K2MnP2S7 (space group P-1)
functional: r²SCAN+rVV10 shifted to the HSE06 gap
refractive index at long wavelengths: 2.34
electronic permittivity: 5.49
refractive index at 589 nm: 2.48
birefringence at long wavelengths: 0.379
birefringence at 589 nm: 0.427
onset of direct absorption at 1 per μm: 1.23 eV

AcMoO4Br (space group C2/m, No. 12)
functional: r²SCAN shifted to the HSE06 gap
refractive index at long wavelengths: 1.91
electronic permittivity: 3.66
refractive index at 589 nm: 1.96
birefringence at long wavelengths: 0.119
birefringence at 589 nm: 0.132
Abbe number: 27

caesium pentaborate (CsB5O8) (space group Pnma, No. 62)
functional: r²SCAN shifted to the HSE06 gap
refractive index at long wavelengths: 1.59
electronic permittivity: 2.52
refractive index at 589 nm: 1.60
birefringence at long wavelengths: 0.036
birefringence at 589 nm: 0.037
Abbe number: 88

Tl2UCl6 (space group P21/c)
functional: r²SCAN+U shifted to the HSE06 gap
refractive index at long wavelengths: 1.81
electronic permittivity: 3.29
refractive index at 589 nm: 1.85
birefringence at long wavelengths: 0.011
birefringence at 589 nm: 0.013
Abbe number: 31